T-phase (P42/nmc) ZrO<sub>2</sub> (110) film with 4 layers of metal ions and vacuum on both sides, indices defined for lattice constants 3.6, 3.6, 5.2 Å, nothing adsorbed, not allowed to lower its symmetry by HSE06 on r²SCAN+rVV10 geometries (remark: not checked against measurements; keeps its phase only while its symmetry is held; the k-mesh can miss a band edge) -> mean electron affinity χ of the two faces, referenced to the bulk conduction band minimum 3.22 eV
amorphous SiO2 with 4.1 OH per nm², etch step (*O)SiF3 + HF(g) + HF(g) → *OH + HF(g) + SiF4(g) (HF breaking the last Si-O back bond, with a second HF as the proton's relay; once the site has reacted with 1 HF), at a site where one Si atom starts bonded to F at 1.56, F at 1.57, F at 1.57, O at 1.59 Å, 1.45 nm² cell by ωB97M-V//r²SCAN+rVV10 (remark: r2SCAN+rVV10 missed its lab check on barriers; one patch of a glass that a learned potential made; one site of one small amorphous model; the surface is metastable, as it has a lower form) -> activation barrier relative to the adsorbed state 1.42 eV, transition-state energy vs. reactants at infinite separation 0.26 eV, transition-state energy relative to the adsorbed products 1.26 eV
interstitial O in amorphous In-Zn oxide (In:Zn = 1:2), at a site where it rests at charge 0 as a peroxide ion, with O bonded to Zn at 2.05 Å, Zn at 2.05 Å, Zn at 2.09 Å, and O bonded to Zn at 2.04 Å, In at 2.19 Å, Fermi level at the conduction band minimum, against ½O2 by r²SCAN (remark: a learned potential made the glass; not checked against measurements, and a related check on crystals missed; one site in one model) -> formation energy in charge state 0 0.58 eV, formation energy in charge state -2 -0.48 eV
a-InGaZnO (In:Ga:Zn = 1:3:2), O atom (neighbours Ga at 1.83 Å (which has 4 O), Ga at 1.89 Å (3 O), Ga at 1.91 Å (5 O); 2.71 Å from the defect) at an O vacancy holding one H (charge 0; as H on metal; the missing O was bonded to 3 Ga; nearest metals Ga at 1.7 Å, Ga at 2.0 Å, Ga at 2.1 Å, Ga at 3.4 Å and Ga at 3.6 Å) by LAK on r²SCAN geometries (remark: a learned potential made the glass; this form is never the stable one in HSE06) -> site-projected s spin magnetisation (PAW sphere) 0.005 electrons, p-orbital spin population in the atom's PAW sphere 0.037 electrons